DFT results

formula; space group; case; functional; remark; result
Cu4Mg2TiSnS2Te6; Cm, no. 8; -; PET-OMat-S (machine-learned potential); -; bulk modulus 49 GPa
gray tin (Sn); -; substitutional Lu atom, x_Lu = 6.25%; r2SCAN meta-GGA; -; density of states within about 0.4 eV of the Fermi energy 0.338 states/eV per atom
HgInPSe (11-20); R3m, no. 160; 10.5-Å-thick slab; HISS; -; theoretical band gap E_g 1.76 eV
ordered LaCd0.5Zn0.5AsO; P-4m2, no. 115; substitutional P on the O site (site 1 of 2), 1 out of 16; HSE06 hybrid DFT; doubtful: the run may have ended in a false, metastable or unconverged electronic or spin state; theoretical widest gap in the density of states around E_F 1.493 eV
WMnPd14; P4/mmm, no. 123; neutral missing Pd atom (site 2 of 5), 32-atom host supercell; r2SCAN meta-GGA; -; "density of states within about 0.4 eV of the Fermi energy 1.006 states/eV per atom; electron spin polarization in an energy window around E_F -4.60 %; total spin moment per cell 9.459 Bohr magnetons; largest on-site spin moment 4.241 Bohr magnetons"
In7Te10; R32, no. 155; -; PET-OMat-S+D3(BJ) (machine-learned potential); -; formation energy per atom -0.27 eV per atom
Ni2B; I4/mcm, no. 140; -; HSEsol; -; density of states within about 0.4 eV of the Fermi energy 0.369 states/eV per atom
Rb2PdH6; Fm-3m; Sr substituting for Rb, 1 in 8; MS-PBEl; doubtful; "total spin moment per cell 0.108 Bohr magnetons; largest on-site spin moment 0.006 Bohr magnetons"
Mg2La3Au3Sn; Amm2, no. 38; substitutional Ga on the Mg site, 1 out of 8; r2SCAN meta-GGA; -; density of states within about 0.4 eV of the Fermi energy 0.582 states/eV per atom
NiAs-type MgTe; P63/mmc, no. 194; substitutional Ca on the Mg site, 1 out of 24; HSE06 hybrid DFT; doubtful: it includes the strain energy of another functional's geometry; substitution energy -1.42 eV
Rh5Cu; C2/m, no. 12; -; MACE-MPA-0 (machine-learned potential); -; lowest zone-center optical phonon frequency (negative if imaginary) 126.5 1/cm
KAg2VO4; I-42m; (100) surface, 14.5 Å film; r2SCAN+D3(BJ)-ATM; -; surface energy per unit area 0.54 J m-2
CsRbMnI6; F-43m, no. 216; -; GGA-PBEsol; -; net magnetization 0.34 μB/atom
ordered Sr0.25Ca0.75ZrO3; Pm, no. 6; -; MS0; -; theoretical band gap E_g 4.51 eV
ordered GaP0.8Sb0.2; I-4, no. 82; -; GGA-PBEsol; -; volume per atom 21.5 Å3/atom
BiGaO3; Pmc21; Sn substituting for Bi, 1 in 6; DFT-LDA; doubtful: it includes the strain energy of another functional's geometry; substitution energy 0.44 eV